Calculated properties

When a neutral Ru-on-Au antisite defect (Ru_{Au}) in RuAuZn2 intermetallic (space group P4/mmm) (calculated in a cell of 32 atoms) is calculated with r²SCAN, the mean outward relaxation of the nearest neighbours around the defect is -0.032 Å and the maximum host-atom displacement is 0.044 Å.
We ran r²SCAN on a neutral Hf monovacancy (V_{Hf}) (5-fold site) in Hf2BN (space group Cmcm) (calculated in a cell of 32 atoms) and found that its mean outward relaxation of the nearest neighbours around the defect is 0.099 Å and its maximum host-atom displacement is 0.125 Å.